First-principles data

Ba2Sr(PO4)2 (R-3m, no. 166), pair: Ba Sr / PET-MAD, in a cluster expansion on structures that the potential relaxed and DFT didn't / antisite fraction at 1000 K from an MLIP-based cluster expansion 65.9 % / chemical ordering energy from a cluster expansion fitted to a machine-learning potential -1 meV/atom
Fe2AlB2 (Cmmm), (101) surface / DFT-r2SCAN / surface energy γ 2.3 J/m2